Computed values

Formula & Symmetry & expt. & Theory & Result \\
\hline
NiHfF8 & C2/m, No. 12 & - & r2SCAN+rVV10 & density 5.40 g/cm^3; decomposition energy (negative if stable) 143 meV per atom; cohesive energy of the solid 4.59 eV per atom \\
BaSrIr & F-43m & - & PBE & density 6.89 g/cm^3; decomposition energy (negative if stable) 70 meV per atom; cohesive energy of the solid 3.70 eV per atom; total DOS at the Fermi energy 1.07 per eV per atom \\
BaZnBr4 & I41/a, No. 88 & - & r2SCAN+rVV10 & density 4.51 g/cm^3; decomposition energy (negative if stable) 18 meV per atom; cohesive energy of the solid 3.41 eV per atom \\
pure-silica chabazite (SiO2) & R-3m & SiO2 (amorphous, fused quartz): density = 2200 kg/m³ (298 K); SiO2 (phase not stated): cohesive energy = 1864.9 kJ/mol (298 K) & r2SCAN & density 1.51 g/cm^3; decomposition energy (negative if stable) 21 meV per atom; cohesive energy of the solid 6.45 eV per atom \\
Au3O & P63/m, No. 176 & - & r2SCAN & density 15.87 g/cm^3; cohesive energy of the solid 2.92 eV per atom; total DOS at the Fermi energy 0.354 per eV per atom \\
UPt2 & Cmcm, No. 63 & - & r2SCAN & density 17.68 g/cm^3; decomposition energy (negative if stable) 47 meV per atom; cohesive energy of the solid 6.52 eV per atom; total DOS at the Fermi energy 0.68 per eV per atom \\
K2SrBr3Cl & P-4, No. 81 & - & r2SCAN & density 3.36 g/cm^3; cohesive energy of the solid 3.49 eV per atom \\
BaTe & Pm-3m, No. 221 & BaTe (Fm-3m): density = 5.13 g/cm³ (298 K), cohesive energy = 707 kJ/mol (heats of formation) & r2SCAN+rVV10 & density 5.89 g/cm^3; cohesive energy of the solid 4.34 eV per atom \\
TlInF6 & R-3, No. 148 & - & optB86b-vdW & density 6.02 g/cm^3; decomposition energy (negative if stable) 19 meV per atom \\
Au2HfAl & Fm-3m, No. 225 & - & r2SCAN+rVV10 & density 14.17 g/cm^3; decomposition energy (negative if stable) 44 meV per atom; cohesive energy of the solid 5.04 eV per atom; total DOS at the Fermi energy 0.26 per eV per atom \\
NiSb2 & Pnnm, No. 58 & density = 8 g/cm³ (nisbite, calculated from X-ray cell) & r2SCAN+rVV10 & density 8.02 g/cm^3; decomposition energy (negative if stable) -26 meV per atom; cohesive energy of the solid 3.71 eV per atom; total DOS at the Fermi energy 0.44 per eV per atom \\
U2RhGa8 & P4/mmm, No. 123 & - & r2SCAN & density 9.26 g/cm^3; decomposition energy (negative if stable) -3 meV per atom; cohesive energy of the solid 4.05 eV per atom; total DOS at the Fermi energy 0.40 per eV per atom \\
Rh3TlB2 & P-6m2, No. 187 & - & r2SCAN+rVV10 & density 11.36 g/cm^3; decomposition energy (negative if stable) -13 meV per atom; cohesive energy of the solid 5.72 eV per atom; total DOS at the Fermi energy 0.34 per eV per atom \\
SmCoSi2 & Cmcm & - & r2SCAN & density 6.61 g/cm^3; decomposition energy (negative if stable) 6 meV per atom; total DOS at the Fermi energy 0.46 per eV per atom \\
CaLa2PtGe2 & P21/m, No. 11 & - & r2SCAN & density 6.90 g/cm^3; decomposition energy (negative if stable) 50 meV per atom; cohesive energy of the solid 4.89 eV per atom; total DOS at the Fermi energy 0.33 per eV per atom \\
Zn2GeS4 & I-4, No. 82 & - & r2SCAN+rVV10 & density 3.88 g/cm^3; decomposition energy (negative if stable) 10 meV per atom; cohesive energy of the solid 3.54 eV per atom \\
Zr3Ni3CuSn3 & P3m1 & - & r2SCAN & density 8.11 g/cm^3; decomposition energy (negative if stable) 93 meV per atom; cohesive energy of the solid 5.06 eV per atom; total DOS at the Fermi energy 0.25 per eV per atom \\
CoCu2Al7 & P4/mnc & - & r2SCAN & density 4.36 g/cm^3; decomposition energy (negative if stable) 10 meV per atom; cohesive energy of the solid 4.03 eV per atom; total DOS at the Fermi energy 0.25 per eV per atom \\
KLiO2 & Cmme, No. 67 & - & r2SCAN+rVV10 & density 2.65 g/cm^3; decomposition energy (negative if stable) 38 meV per atom; cohesive energy of the solid 3.45 eV per atom \\
Ba2ZnGe2S7 & P-421m, No. 113 & - & r2SCAN & density 3.60 g/cm^3; decomposition energy (negative if stable) 14 meV per atom; cohesive energy of the solid 4.10 eV per atom \\
LiSr3SbO6 & R-3c, No. 167 & - & r2SCAN & density 5.23 g/cm^3; decomposition energy (negative if stable) -52 meV per atom; cohesive energy of the solid 5.03 eV per atom \\
MoTcAs & Pnma, No. 62 & - & r2SCAN & density 9.92 g/cm^3; decomposition energy (negative if stable) 166 meV per atom; cohesive energy of the solid 4.97 eV per atom; total DOS at the Fermi energy 0.59 per eV per atom \\
SrLuInO4 & Pnma, No. 62 & - & r2SCAN+rVV10 & density 7.80 g/cm^3; decomposition energy (negative if stable) 3 meV per atom; cohesive energy of the solid 5.94 eV per atom \\
Zr2AlGe & Amm2 & - & r2SCAN & density 6.10 g/cm^3; decomposition energy (negative if stable) 13 meV per atom; cohesive energy of the solid 5.49 eV per atom; total DOS at the Fermi energy 0.46 per eV per atom \\